Simulation summary

bare Ir(111), Cl atom (in Cl3Mo; bonded to Mo) of the adsorbed product of the step MoCl4* → MoCl3* + Cl* (earlier: MoCl5 dissociates at its bond to Cl), coverage 0.98 per nm² | RPBE ΔSCF on r2SCAN+rVV10 geometries (remark: not checked against measurements; the product may have lower forms; a charge-transfer final state, so the main line may lie higher) | Cl 2p3/2 binding energy shift relative to Cl bonded to H in gas-phase HCl (work function of the adsorbate-free surface added) -4.56 eV
bare anatase-phase TiO2 (101) substrate, Si atom (in ClH2Si; bonded to 2 H and Cl, and to O of the surface) of reacted SiH2Cl2 (split into ClH2Si (on O and Ti) and Cl (on Ti)), surface coverage 0.86 nm⁻² | r2SCAN ΔSCF on r2SCAN+rVV10 geometries (remark: its lab check passed, but had no case like this; other products may be lower) | Si 2p3/2 core ionization energy (relative to the vacuum level of the surface with no adsorbate, calibrated using one experimental peak) 107.24 eV
wurtzite AlN, complex formed by Mg replacing Al and Zn replacing Al (MgAl–ZnAl), charge +1, spin 3/2, about C1 symmetry, nucleus: N with 2 Al at 1.87 Å, 1 Zn at 2.00 Å and 1 Mg at 2.04 Å, 3.31 Å from the atom with the most spin | hybrid DFT (HSE06) (remark: the ground state is unsure) | principal component of A(¹⁴N) with the smallest absolute value -3.04 MHz | ¹⁴N principal hyperfine coupling constant (middle by magnitude) -4.37 MHz | A(¹⁴N) principal value (largest in magnitude) 21.3 MHz | core polarisation term of the ¹⁴N isotropic HFCC -8.94 MHz
In-Ga-Zn oxide (amorphous, 1:3:6 metal atomic ratio), O atom (bonded to 1 Ga and 3 Zn; 3.80 Å from the defect) at an O vacancy (charge +2; the missing O was bonded to 1 Ga and 3 Zn; nearest metals Ga at 2.0 Å, Zn at 2.1 Å, Zn at 2.7 Å, Zn at 2.8 Å and Ga at 3.4 Å) | DFT (r2SCAN) (remark: not checked against measurements; a learned potential made the glass; without the cell's charged background, about 0.2 eV higher per unit of positive charge; with the core hole its sign may differ) | initial-state oxygen 1s core-electron binding energy minus its mean value in the film without defects 0.13 eV | initial-state O 1s core-level binding energy shift relative to the same atom in the defect-free structure 0.06 eV
a-InGaZnO4 surface at a coverage of 6.9 OH/nm², band of the Mo-O stretch of OH bonded to Mo (mixed with the bend of OH bonded to Ga; Mo-O stretch of O bonded to Ga and Mo; one mode per cell) at the reacting site after the step O-MoO2Cl* + H2O → O-MoO2(OH)* + HCl (earlier: MoO2Cl2 binds at O-H and loses Cl as HCl), simulation cell of 1.2 nm² | DFT-PBEsol (remark: one small patch, and a learned potential made the glass; the product may have lower forms) | mean length of the bonds involved in the stretch 1.814 Å
organosilicate glass (SiCOH) with CH3/Si = 1 (Si22C22O33H66 model), reaction Si-O + H2S → Si-SH + H-O of one molecule with one Si-O bond, one site picked for a low-lying TS, d(Si–O) = 1.64 Å, ∠Si–O–Si = 127°, attacked Si bound to 3 O + 1 C, leaving O to 2 Si | PBE0-D3(BJ) on r2SCAN+rVV10 geometries (remark: not checked against measurements; the glass is a bond-switching model) | encounter complex energy relative to the infinitely separated molecule and glass -0.47 eV
interstitial O atom in the vicinity of the a-Hf0.5Zr0.5O2/a-SiO2 interface, 1.2 Å deep in the amorphous Hf0.5Zr0.5O2 measured from interface #1, number of Zr bonds 3 for charge +1 e and 3 for charge -2 e | HISS (remark: one site in one model; a metastable level in HSE06; includes a wider rearrangement of the stack; the defect moves or rebonds away from this site; not converged with the cell's size; the same calculation in HSE06 missed its lab check) | Et − Ev (0/-1), a-Hf0.5Zr0.5O2 2.37 eV
alpha-SnO, vacancy on the O sublattice (VO), total magnetic moment 1 μB for q = +1 and 0 μB for q = 0 | DD-r2SCAN (remark: one charge is never the lowest (negative U)) | configuration coordinate displacement ΔQ for the +1/0 transition 3.22 amu^½ Å | largest single-atom relaxation between charge states +1 and 0 0.14 Å
In-Ga-O in the amorphous phase (In:Ga at. ratio 1:1), O atom (bonded to 3 In and 1 Ga; 3.53 Å from the defect) at interstitial H (charge -1; as H on metal; nearest metals Ga at 1.5 Å, Ga at 2.6 Å, Ga at 2.9 Å, In at 2.9 Å and Ga at 3.0 Å) | LAK on r2SCAN geometries (remark: such values missed their lab check; a learned potential made the glass; usually not the lowest form at this charge; includes a lasting rearrangement of the glass) | nuclear quadrupole coupling constant C_Q of ¹⁷O 3.70 MHz
Si-C bond cleavage of the SiF3-CH2OH cluster by F⁻ in aqueous solution (pristine or plasma-exposed low-k film model), associative attack at 1 molar etchant, with 3 more water molecules included explicitly | ωB97M-V/SMD//B3LYP-D4 (remark: this method missed its lab check) | free energy of activation ΔG_act (25 °C, max. rise from reactants or any prior minimum) 125.0 kJ mol⁻¹ | log10 of the per-bond transition state theory rate in s⁻¹ at 25 °C in 1 M etchant -9.1 | log k2 (Eyring, per bond, k2 in M⁻¹ s⁻¹, 25 °C, infinite dilution) -3.8
cubic BAs [F-43m], complex formed by As on the B site and a H interstitial defect (As_B–H_i), charge state -1 | DFT (r2SCAN) (remark: such values missed their lab check; one k-point can split like atoms by about 0.3 eV) | As 3d XPS binding energy shift from the pristine host (initial-state approximation, one atom 0.8 Å away from the defect center) -0.62 eV | initial-state As 3d core-level binding energy shift relative to the pristine crystal, averaged over 2 atoms at 2.4 Å from the defect center (lower value of 2 inequivalent site types at that distance) -0.48 eV | initial-state As 3d core-level binding energy shift relative to the pristine crystal for an atom 2.4 Å from the defect center (higher value of 2 inequivalent site types at that distance) -0.31 eV | As 3d XPS binding energy shift from the pristine host (initial-state approximation, one atom 3.0 Å away from the defect center) -0.27 eV | As 3d binding-energy shift from the defect-free crystal in the initial-state approximation (average of 2 atoms 3.1 Å from the defect center) -0.25 eV | As 3d XPS binding energy shift from the pristine host (initial-state approximation, one atom 3.4 Å away from the defect center) -0.92 eV
Si-N bond breaking by aqueous N(CH3)4⁺/OH⁻ etchant in the Si nitride model cluster Si(NHSiH3)(NH2)2-NH2, 3 additional explicit water molecules, 1 M preassociated etchant, associative pathway | LC-ωPBE-D3(BJ)/SMD//B3LYP-D4 (remark: this method missed its lab check; ωB97M-V's Si-N barriers are far below those from measured etch rates) | free energy of activation ΔG_act (25 °C, max. rise from reactants or any prior minimum) 69.3 kJ mol⁻¹ | log10 of the pseudo-first-order Eyring rate constant per bond in s⁻¹ at 25 °C and 1 mol/L preassociated etchant 0.6
periclase (MgO), complex formed by Ga replacing Mg and Ga replacing Mg (GaMg–GaMg), charge -1, spin 1/2, about C2h symmetry, nucleus: Mg with 6 O at 2.07 to 2.12 Å, 4.23 Å from the atom with the most spin, mean of 2 alike | r2SCAN on HSE06 geometries (remark: this charge is never the stable one; the isotropic part lacks core polarization) | ²⁵Mg Fermi contact term a_iso -2.36 MHz | axial component b of the ²⁵Mg hyperfine tensor (A∥ = A_iso + 2b) -0.19 MHz
zincblende InP, complex formed by S replacing P and a vacancy on the P sublattice (SP–VP), charge +1, spin 1/2, about C1 symmetry, nucleus: P with 4 In at 2.54 to 2.56 Å, 2.56 Å from the atom with the most spin | PBEsol on HSE06 geometries (remark: this charge is never the stable one; the isotropic part lacks core polarization; in a test radical the isotropic part was over 25% off the all-electron value) | ³¹P Fermi contact hyperfine constant 123 MHz | ³¹P dipolar HFC A_dip (A∥ = A_iso + 2A_dip) 21.8 MHz
cassiterite (SnO2), Ca replacing Sn (CaSn), total magnetic moment 1 μB for q = -1 and 0 μB for q = -2 | HISS (remark: such barriers missed their lab check, and real ones can be far lower) | electron capture barrier Eb (classical, CCD, initial charge state q = -1) 0.11 eV | nonradiative electron capture barrier in the Marcus approximation, charge state -1 before capture 0.13 eV | hole capture barrier from Marcus theory (initial charge state -2) 0.03 eV
reaction MoO2(acac)2* + O* → MoO2(acac)* + CH3C(O)2CHC(CH3)O* on Mo(321), acac: acetylacetonate | harmonic transition-state theory on rev-vdW-DF2 (remark: this method missed its lab check on barriers; a lower path, on which other bonds change too, may exist; the barrier may be far too high, as the path may not begin at the reactant's lowest pose; only an estimate, as no saddle converged) | log10 of the forward rate coefficient in s⁻¹ per surface site at 200 °C, for unit coverages of the reactants -12.2 | log10 of the forward rate coefficient in s⁻¹ per surface site at 300 °C, for unit coverages of the reactants -7.9 | log10 of the forward rate coefficient in s⁻¹ per surface site at 400 °C, for unit coverages of the reactants -4.8 | log10 of the reverse reaction rate per site in s⁻¹ at unit coverages and 300 °C -11.3
gas-phase abstraction Ru(cymene)(tmm) + F → Ru(cyclo[C(C(CH3)2)CHCHC(CH3)CHCH])(tmm) + HF, cymene: p-cymene, tmm: trimethylenemethane | r2SCAN-D4//ωB97X-D3(BJ) (remark: the same calculation in ωB97M-V missed its lab check on transition metals' reaction enthalpies) | enthalpy of reaction at 298 K -217.1 kJ mol⁻¹
process Hf(NH3)Cl2(a) → Hf(HCl)(NH2)Cl(a) at the Hf/N-terminated HfN(100) surface | harmonic transition-state theory on optB88-vdW//rev-vdW-DF2 (remark: the same calculation in rev-vdW-DF2 missed its lab check on barriers; only an estimate, as no saddle converged) | log10 k_fwd (s⁻¹) at 200 °C -3.0 | log10 k_fwd (s⁻¹) at 300 °C -0.2 | log10 k_fwd (s⁻¹) at 400 °C 1.8 | log10 kr (s⁻¹) for the reverse reaction at 300 °C 12.3
grain boundary diffusion of Ta along the Σ5 (310)[001] symmetric tilt grain boundary in fcc Rh | DFT-PBEsol (remark: the same calculation in r2SCAN missed its lab check) | segregation energy relative to the most stable site in bulk Rh (negative = favourable) -0.22 eV
HfZrO4 [Pc], complex formed by N replacing O and Ti replacing Hf (NO–TiHf), polar ortho. phase, Hf and Zr (001) planes stacked alternately, O site of coordination number 3, net charge +3, C1 defect symmetry | DFT (r2SCAN) | mean separation of the defect's nitrogen atom from 2 neighbouring oxygen atoms 1.445 Å | net spin magnetic moment 0 μ_B
MgZnO2 (Pmc21) with 6.25% of the O sites occupied by Cl (2.6×10²¹ cm⁻³), ordered alloy, periodic array of neutral dopants, site beside 2 Mg and 2 Zn, at the undoped r2SCAN lattice, site symmetry m | DFT (r2SCAN) (remark: the same calculation in HSE06 missed its lab check; another form is close in energy, and other methods may prefer it) | spin-orbit-induced relative change in m*_opt of the undoped host at equivalent rigid-band electron doping 0.0 %
distorted, bare (100) slab of cubic TaN, N atom (bonded to 2 C and Hf, and to Ta of the surface; N-C 1.47 to 1.49 Å, N-Hf 2.28 Å, N-surface Ta 2.32 Å; one of 2 alike) of intact adsorbed Hf(NEtMe)4, surface coverage 0.65 nm⁻² | RPBE ΔSCF on r2SCAN+rVV10 geometries (remark: not checked against measurements; the thin slab distorts; the surface is metastable, as it has a lower form; the slab is probably too thin, so it may be 0.4 eV off; the hole is probably overscreened in this small cell) | core-level N 1s binding-energy shift (relative to N bonded to 2 C and Hf in gaseous Hf(NEtMe)4, after adding the adsorbate-free surface's work function) -0.36 eV
diamond(111):H at full coverage (one H per topmost C atom), ordered monolayer of the alkene C8H8 (C-H* + R-CH=CH2 → C-CH2CH2R*, R = phenyl), molecular coverage 5.21 nm⁻², 2 per periodic cell | rev-vdW-DF2 (remark: this kind of calculation missed its lab check; such tilts were far too large) | tail tilt ⟨θ⟩ from the surface normal 13 deg
In-Ga-Zn oxide (amorphous, 10:1:1 metal atomic ratio), In atom (bonded to 6 O; 3.54 Å from the defect) at an O vacancy (charge 0; the missing O was bonded to 2 In, 1 Ga and 1 Zn; nearest metals In at 1.4 Å, Ga at 1.7 Å, In at 2.5 Å, Zn at 2.6 Å and In at 3.5 Å) | DFT (r2SCAN) (remark: such values missed their lab check, which had only other elements; a learned potential made the glass) | C_Q (e²qQ/h) of ¹¹⁵In -148 MHz | asymmetry parameter η of the electric field gradient tensor 0.61
4H-SiC, Be replacing Si (BeSi), 4H polytype, charge -2, C3v symmetry, local vibrational mode: the 3rd highest of 3, mostly of atoms other than the defect's Be, 2-fold degenerate, in a phonon gap | RPBE at r2SCAN's lattice (remark: its lab check passed, but had no case like this) | vibrational frequency in the harmonic approximation 668 cm-1
hydroxylated (-111) surface of monoclinic HfO2 (2.3 terminal OH/nm², 2.3 bridging OH/nm², 2.3 H2O/nm²), C atom (in C9H21O3Ti; bonded to H, O and 2 C; one of 3 alike) of the adsorbed product of the step O-H* + Ti(OiPr)4 → O-Ti(OiPr)3* + iPrOH, surface coverage 0.76 nm⁻² | r2SCAN on r2SCAN+rVV10 geometries (remark: the product may have lower forms) | ground-state partial charge on C from Bader analysis 0.53 e | net Bader charge of the core-ionized carbon atom, core-hole charge included -0.54 e | change in adsorbate Bader electron population from the ground state to the core-hole state (overestimates electron transfer) 0.15 | spread of the C 1s initial-state shifts across like atoms (highest minus lowest) 0.31 eV
bromine transfer from adsorbed MoBr2 to the Si-terminated (10-11) surface of hexagonal MoSi2 to form adsorbed MoBr | rev-vdW-DF2 (remark: this method missed its lab check) | intrinsic activation energy of the surface step, from the adsorbed reactant 0.29 eV
the gas-phase addition Nb((CH3)3CN)(N(CH3)2)3 + N2H4 → Nb((CH3)3CNH)(N(CH3)2)3(NH2NH) | PBE0-D3(BJ)//ωB97X-D3(BJ) (remark: not checked against measurements) | enthalpy of activation at 298 K (singlet pathway, from separated reactants) 63.2 kJ mol⁻¹
α-cristobalite SiO2(101) with 4.9 single silanols per nm², band of the bend of CH bonded to two C (mixed with the motion of the slab's own bonds; the 8th highest in wavenumber of 8 such; one mode per cell) at the reacting site after the step O-H* + SiPh(OMe)3 → O-SiPh(OMe)2* + MeOH, 1.6 nm² cell | DFT-PBEsol (remark: not checked against measurements; another conformer than in r2SCAN+rVV10; the product may have lower forms; less sure, as it couples to atoms that were held; rough, from few k-points) | IR band intensity per simulation cell (sum over both field directions parallel to the surface) 140 km/mol
monoclinic ZrO2, complex formed by Ge replacing Zr and Hf replacing Zr (GeZr–HfZr), charge -1, spin 1/2, about C1 symmetry, nucleus: Hf with 7 O at 2.04 to 2.27 Å, part of the defect, 3.06 Å from the atom with the most spin | DD-PBE0 on HSE06 geometries (remark: this charge is never the stable one) | atomic spin population (Voronoi partitioning) 0.001 electrons
atomic hydrogen adsorbed on the Si-terminated (10-12) surface of NbSi2 with 7.8 preadsorbed fluorine atoms per nm², A = 1.53 nm² | r2SCAN+rVV10//rev-vdW-DF2 (remark: the same calculation in rev-vdW-DF2 missed its lab check on clean surfaces; the surface itself rearranges; the layer has a lower arrangement that the search missed) | E_form (ref. H2(g)) -0.22 eV | change in adsorbate binding energy from the clean surface (positive = weakened, negative = strengthened) 0.33 eV
adsorbate-free β-Ga2O3(010), surface Ga atom (bonded to 3 O, and to N of the adsorbate; 0.2 Å below the adsorbate-free surface's top heavy atom; one of 3 alike) beside intact adsorbed Hf(NMe2)4, surface coverage 0.73 nm⁻² | HSE06 ΔSCF on r2SCAN+rVV10 geometries (remark: its lab check passed, but had no case like this; the surface is metastable, as it has a lower form; partly dissociated, with a bond stretched by over 18%; its calibration, in a metal, may not carry over; a bond of the surface opens) | Ga 2p3/2 core ionization energy (relative to the vacuum level of the surface with no adsorbate, calibrated using one experimental peak) 1123.05 eV